- pair of neutral Ga and Re atoms in vacuum, lowest electronic state found, unrestricted calculation: scalar-relativistic r2SCAN number of spin-up minus spin-down electrons with the atoms 0.8 Å apart 0.00, number of spin-up minus spin-down electrons with the atoms 0.9 Å apart 0.00, number of spin-up minus spin-down electrons with the atoms 1 Å apart 0.00, number of spin-up minus spin-down electrons with the atoms 1.1 Å apart 0.00, number of spin-up minus spin-down electrons with the atoms 1.2 Å apart 2, number of spin-up minus spin-down electrons with the atoms 1.3 Å apart 2
- pair of neutral V and Hf atoms in vacuum, lowest electronic state found, unrestricted calculation: scalar-relativistic r2SCAN number of spin-up minus spin-down electrons with the atoms 0.3 Å apart 1, number of spin-up minus spin-down electrons with the atoms 0.35 Å apart 1, number of spin-up minus spin-down electrons with the atoms 0.4 Å apart 1, number of spin-up minus spin-down electrons with the atoms 0.45 Å apart 1, number of spin-up minus spin-down electrons with the atoms 0.5 Å apart 1, number of spin-up minus spin-down electrons with the atoms 0.6 Å apart 1
- pair of neutral Nb and In atoms in vacuum, lowest electronic state found, unrestricted calculation: scalar-relativistic r2SCAN number of spin-up minus spin-down electrons with the atoms 1.6 Å apart 4, number of spin-up minus spin-down electrons with the atoms 1.8 Å apart 2, number of spin-up minus spin-down electrons with the atoms 2 Å apart 6, number of spin-up minus spin-down electrons with the atoms 2.2 Å apart 6, number of spin-up minus spin-down electrons with the atoms 2.4 Å apart 6
- pair of neutral Be and Ge atoms in vacuum, lowest electronic state found, unrestricted calculation: scalar-relativistic r2SCAN number of spin-up minus spin-down electrons with the atoms 1.4 Å apart 2, number of spin-up minus spin-down electrons with the atoms 1.5 Å apart 2, number of spin-up minus spin-down electrons with the atoms 1.6 Å apart 2, number of spin-up minus spin-down electrons with the atoms 1.8 Å apart 2, number of spin-up minus spin-down electrons with the atoms 2 Å apart 2
- an isolated pair of neutral Xe and Pt atoms, lowest electronic state found, spin-unrestricted: scalar-relativistic MP2 (remark: unlike r2SCAN's) number of spin-up minus spin-down electrons with the atoms 0.7 Å apart 2
- pair of neutral Kr and Te atoms in vacuum, lowest electronic state found, unrestricted calculation: scalar-relativistic r2SCAN number of spin-up minus spin-down electrons with the atoms 3.5 Å apart 2, number of spin-up minus spin-down electrons with the atoms 3.75 Å apart 2
- pair of neutral Co and Ge atoms in vacuum, lowest electronic state found, unrestricted calculation: scalar-relativistic r2SCAN number of spin-up minus spin-down electrons with the atoms 0.6 Å apart 1, number of spin-up minus spin-down electrons with the atoms 0.7 Å apart 3, number of spin-up minus spin-down electrons with the atoms 0.8 Å apart 3, number of spin-up minus spin-down electrons with the atoms 0.9 Å apart 3, number of spin-up minus spin-down electrons with the atoms 1 Å apart 3, number of spin-up minus spin-down electrons with the atoms 1.1 Å apart 1
- an isolated pair of neutral He and Xe atoms, lowest electronic state found, spin-unrestricted: scalar-relativistic PBE0 (remark: unlike r2SCAN's) number of spin-up minus spin-down electrons with the atoms 0.125 Å apart 0.00
- pair of neutral Be and Os atoms in vacuum, lowest electronic state found, unrestricted calculation: scalar-relativistic r2SCAN number of spin-up minus spin-down electrons with the atoms 0.15 Å apart 0.00, number of spin-up minus spin-down electrons with the atoms 0.2 Å apart 0.00, number of spin-up minus spin-down electrons with the atoms 0.25 Å apart 0.00, number of spin-up minus spin-down electrons with the atoms 0.3 Å apart 0.00, number of spin-up minus spin-down electrons with the atoms 0.35 Å apart 0.00, number of spin-up minus spin-down electrons with the atoms 0.4 Å apart 0.00
- pair of neutral Ar and Lu atoms in vacuum, lowest electronic state found, unrestricted calculation: scalar-relativistic Hartree-Fock (remark: unlike r2SCAN's) number of spin-up minus spin-down electrons with the atoms 0.9 Å apart 3, number of spin-up minus spin-down electrons with the atoms 1 Å apart 5, number of spin-up minus spin-down electrons with the atoms 1.1 Å apart 5
- pair of neutral As and Zr atoms in vacuum, lowest electronic state found, unrestricted calculation: scalar-relativistic MP2 (remark: unlike r2SCAN's) number of spin-up minus spin-down electrons with the atoms 1.6 Å apart 1
- pair of neutral Re and Au atoms in vacuum, lowest electronic state found, unrestricted calculation: scalar-relativistic LDA (remark: unlike r2SCAN's) number of spin-up minus spin-down electrons with the atoms 2.2 Å apart 4
- pair of neutral Be and Mg atoms in vacuum, lowest electronic state found, unrestricted calculation: scalar-relativistic r2SCAN number of spin-up minus spin-down electrons with the atoms 0.25 Å apart 2, number of spin-up minus spin-down electrons with the atoms 0.35 Å apart 2, number of spin-up minus spin-down electrons with the atoms 0.4 Å apart 2, number of spin-up minus spin-down electrons with the atoms 0.45 Å apart 2, number of spin-up minus spin-down electrons with the atoms 0.5 Å apart 2, number of spin-up minus spin-down electrons with the atoms 0.6 Å apart 2
- pair of neutral Cl and Cs atoms in vacuum, lowest electronic state found, unrestricted calculation: scalar-relativistic r2SCAN number of spin-up minus spin-down electrons with the atoms 1.3 Å apart 2, number of spin-up minus spin-down electrons with the atoms 1.4 Å apart 0.00, number of spin-up minus spin-down electrons with the atoms 1.5 Å apart 0.00, number of spin-up minus spin-down electrons with the atoms 1.6 Å apart 0.00, number of spin-up minus spin-down electrons with the atoms 1.8 Å apart 0.00, number of spin-up minus spin-down electrons with the atoms 2 Å apart 0.00
- pair of neutral Ba and Hf atoms in vacuum, lowest electronic state found, unrestricted calculation: scalar-relativistic PBE0 (remark: unlike r2SCAN's) number of spin-up minus spin-down electrons with the atoms 0.6 Å apart 2, number of spin-up minus spin-down electrons with the atoms 0.7 Å apart 2, number of spin-up minus spin-down electrons with the atoms 2 Å apart 0.00, number of spin-up minus spin-down electrons with the atoms 2.2 Å apart 0.00, number of spin-up minus spin-down electrons with the atoms 2.4 Å apart 0.00
- pair of neutral Hf and Bi atoms in vacuum, lowest electronic state found, unrestricted calculation: scalar-relativistic r2SCAN number of spin-up minus spin-down electrons with the atoms 1 Å apart 1, number of spin-up minus spin-down electrons with the atoms 1.1 Å apart 3, number of spin-up minus spin-down electrons with the atoms 1.2 Å apart 3, number of spin-up minus spin-down electrons with the atoms 1.3 Å apart 3, number of spin-up minus spin-down electrons with the atoms 1.4 Å apart 3, number of spin-up minus spin-down electrons with the atoms 2 Å apart 1
- an isolated pair of neutral V and Ga atoms, lowest electronic state found, spin-unrestricted: scalar-relativistic Hartree-Fock (remark: unlike r2SCAN's) number of spin-up minus spin-down electrons with the atoms 0.9 Å apart 4, number of spin-up minus spin-down electrons with the atoms 1.4 Å apart 6, number of spin-up minus spin-down electrons with the atoms 1.5 Å apart 6
- an isolated pair of neutral Sc and Rh atoms, lowest electronic state found, spin-unrestricted: scalar-relativistic LDA (remark: unlike r2SCAN's) number of spin-up minus spin-down electrons with the atoms 0.45 Å apart 2, number of spin-up minus spin-down electrons with the atoms 0.5 Å apart 2
- pair of neutral Fe and Ge atoms in vacuum, lowest electronic state found, unrestricted calculation: scalar-relativistic MP2 (remark: unlike r2SCAN's) number of spin-up minus spin-down electrons with the atoms 1.8 Å apart 6
- pair of neutral Br and Y atoms in vacuum, lowest electronic state found, unrestricted calculation: scalar-relativistic r2SCAN number of spin-up minus spin-down electrons with the atoms 2.2 Å apart 0.00
- pair of neutral Sn and Pb atoms in vacuum, lowest electronic state found, unrestricted calculation: scalar-relativistic LDA (remark: unlike r2SCAN's) number of spin-up minus spin-down electrons with the atoms 0.5 Å apart 2
- Sc + Sc system (two neutral atoms in free space), lowest electronic state found, unrestricted calculation: scalar-relativistic CCSD(T) (remark: unlike r2SCAN's) number of spin-up minus spin-down electrons with the atoms 0.9 Å apart 2, number of spin-up minus spin-down electrons with the atoms 1.4 Å apart 0.00, number of spin-up minus spin-down electrons with the atoms 1.5 Å apart 0.00, number of spin-up minus spin-down electrons with the atoms 1.6 Å apart 0.00, number of spin-up minus spin-down electrons with the atoms 2 Å apart 0.00, number of spin-up minus spin-down electrons with the atoms 2.2 Å apart 0.00
- an isolated pair of neutral Sc and Sr atoms, lowest electronic state found, spin-unrestricted: scalar-relativistic LDA (remark: unlike r2SCAN's) number of spin-up minus spin-down electrons with the atoms 0.7 Å apart 1, number of spin-up minus spin-down electrons with the atoms 0.8 Å apart 1, number of spin-up minus spin-down electrons with the atoms 2.6 Å apart 3, number of spin-up minus spin-down electrons with the atoms 2.8 Å apart 3, number of spin-up minus spin-down electrons with the atoms 3 Å apart 3
- pair of neutral Na and K atoms in vacuum, lowest electronic state found, unrestricted calculation: scalar-relativistic r2SCAN number of spin-up minus spin-down electrons with the atoms 0.125 Å apart 0.00, number of spin-up minus spin-down electrons with the atoms 0.15 Å apart 0.00, number of spin-up minus spin-down electrons with the atoms 0.2 Å apart 0.00, number of spin-up minus spin-down electrons with the atoms 0.25 Å apart 0.00, number of spin-up minus spin-down electrons with the atoms 0.3 Å apart 0.00, number of spin-up minus spin-down electrons with the atoms 0.35 Å apart 2
- pair of neutral Sc and Bi atoms in vacuum, lowest electronic state found, unrestricted calculation: scalar-relativistic MP2 (remark: unlike r2SCAN's) number of spin-up minus spin-down electrons with the atoms 1.5 Å apart 0.00
- pair of neutral He and La atoms in vacuum, lowest electronic state found, unrestricted calculation: scalar-relativistic CCSD(T) (remark: unlike r2SCAN's) number of spin-up minus spin-down electrons with the atoms 0.1 Å apart 3, number of spin-up minus spin-down electrons with the atoms 0.15 Å apart 1, number of spin-up minus spin-down electrons with the atoms 0.2 Å apart 1, number of spin-up minus spin-down electrons with the atoms 0.3 Å apart 1, number of spin-up minus spin-down electrons with the atoms 0.5 Å apart 1, number of spin-up minus spin-down electrons with the atoms 0.6 Å apart 1
- pair of neutral Co and Mo atoms in vacuum, lowest electronic state found, unrestricted calculation: scalar-relativistic ωB97M-V (remark: unlike r2SCAN's) number of spin-up minus spin-down electrons with the atoms 0.6 Å apart 3, number of spin-up minus spin-down electrons with the atoms 1.5 Å apart 1
- pair of neutral Sb and Ba atoms in vacuum, lowest electronic state found, unrestricted calculation: scalar-relativistic r2SCAN number of spin-up minus spin-down electrons with the atoms 2.6 Å apart 1
- pair of neutral Cu and Os atoms in vacuum, lowest electronic state found, unrestricted calculation: scalar-relativistic LDA (remark: unlike r2SCAN's) number of spin-up minus spin-down electrons with the atoms 0.8 Å apart 1, number of spin-up minus spin-down electrons with the atoms 0.9 Å apart 1, number of spin-up minus spin-down electrons with the atoms 1 Å apart 1, number of spin-up minus spin-down electrons with the atoms 1.1 Å apart 1, number of spin-up minus spin-down electrons with the atoms 1.5 Å apart 1
- pair of neutral Be and K atoms in vacuum, lowest electronic state found, unrestricted calculation: scalar-relativistic r2SCAN number of spin-up minus spin-down electrons with the atoms 0.07 Å apart 5, number of spin-up minus spin-down electrons with the atoms 0.1 Å apart 3, number of spin-up minus spin-down electrons with the atoms 0.125 Å apart 3, number of spin-up minus spin-down electrons with the atoms 0.15 Å apart 3, number of spin-up minus spin-down electrons with the atoms 0.2 Å apart 3, number of spin-up minus spin-down electrons with the atoms 0.25 Å apart 3
- pair of neutral Ga and Sr atoms in vacuum, lowest electronic state found, unrestricted calculation: scalar-relativistic r2SCAN number of spin-up minus spin-down electrons with the atoms 1.2 Å apart 1, number of spin-up minus spin-down electrons with the atoms 1.3 Å apart 1, number of spin-up minus spin-down electrons with the atoms 1.4 Å apart 1, number of spin-up minus spin-down electrons with the atoms 1.5 Å apart 1, number of spin-up minus spin-down electrons with the atoms 1.6 Å apart 1, number of spin-up minus spin-down electrons with the atoms 1.8 Å apart 3
- an isolated pair of neutral Ge and Zr atoms, lowest electronic state found, spin-unrestricted: scalar-relativistic LDA (remark: unlike r2SCAN's) number of spin-up minus spin-down electrons with the atoms 1.5 Å apart 0.00, number of spin-up minus spin-down electrons with the atoms 1.6 Å apart 0.00